{"formula": "bilayer of a-HfO2 on top of a-InGa3Zn2O8", "case": "added F atom (bonded to 3 Hf at 2.20 to 2.31 Å; 2.1 Å into the amorphous HfO2 from the interface) at an O vacancy with added 2 F (charge +2; 1.5 Å into the amorphous HfO2 from the interface) in a stack", "xc": "HSE06 hybrid DFT", "remark": "one small model of the interface; includes a wider rearrangement of the stack", "ground-state IAO charge of F [e]": -0.50}
{"formula": "amorphous Al2O3 on amorphous SiO2", "case": "added F atom (bonded to 1 Al at 1.74 Å; 0.4 Å into the amorphous SiO2 from the interface) at an O vacancy with added 2 F (charge 0; 0.2 Å into the amorphous Al2O3 from the interface) in a stack", "xc": "HSE06 hybrid DFT", "remark": "one small model of the interface", "ground-state IAO charge of F [e]": -0.60}
{"formula": "interface model of orthorhombic Hf0.5Zr0.5O2(100) on a-SiO2", "case": "added F atom (bonded to 1 Si at 1.68 Å, 1 Hf at 2.35 Å and 1 Zr at 2.37 Å; 0.2 Å into the orthorhombic Hf0.5Zr0.5O2 from the interface) at an O vacancy with added 2 F (charge +2; 0.3 Å into the orthorhombic Hf0.5Zr0.5O2 from the interface) in a stack", "xc": "HSE06 hybrid DFT", "remark": "one small model of the interface; the alloy is an ordered stand-in; the defect has rebonded away from its first site", "ground-state IAO charge of F [e]": -0.48}
{"formula": "HfO2/SiO2 on Si(001) (model 2)", "case": "added F atom (bonded to 1 Si at 1.59 Å; 0.7 Å into the amorphous SiO2 from the Si/SiO2 interface at the channel's lower face) at a Si dangling bond (backed by two Si and one O) with added F (charge 0; at the Si/SiO2 interface at the channel's lower face) in a stack", "xc": "HSE06 hybrid DFT", "remark": "one small model of the interface", "ground-state IAO charge of F [e]": -0.53}